Simulation summary

AgAlO2 in I-42d | HSE (remark: doubtful: it includes the strain energy of another functional's geometry) | formation enthalpy: -2.02 eV per atom